Computed values

With B3LYP-D4/C-PCM, we obtain for TS3 for Si–Ge bond cleavage in Si(GeH3)(OH)2-GeH3 (SiGe cluster model) by aqueous HF2⁻ (4 further explicit waters, etchant at 1 mol/L, associative path; at this point: 2 H transfers) a Si-Ge distance (bond to the leaving group) of 4.156 Å and a magnitude of the imaginary frequency of 1317 cm-1.

Calculations on the Si-Ge bond oxidation intermediate of Si(OH)3-Ge(SiH3)3 (cluster model of SiGe) with H2O2 in aqueous solution (3 further explicit waters, etchant at 1 mol/L, multistep oxidation; at this point: adduct) with B3LYP-D4/C-PCM yield a Si-Ge distance (bond to the leaving group) of 2.434 Å.

Calculations on the second transition state in the aqueous oxidation of the Si-Ge bond of Si(GeH3)(SiH3)(OH)-GeH3 (a cluster model of SiGe) by peracetic acid (3 further explicit waters, etchant at 1 mol/L, multistep oxidation; at this point: Ge-O forms, Si-Ge breaks and O-O breaks) with B3LYP-D4/C-PCM yield a Si-Ge distance (bond to the leaving group) of 2.479 Å and a magnitude of the imaginary frequency of 359 cm-1.

With B3LYP-D4/C-PCM, we obtain for the INT2 structure on the aqueous-phase pathway for Si–Ge scission of Si(GeH3)(OH)2-GeH3 (a molecular model of SiGe) by the OH⁻ anion (no further explicit waters, etchant at 1 mol/L, associative path; at this point: with the bond broken and a new group on the center) a Si-Ge distance (bond to the leaving group) of 3.862 Å.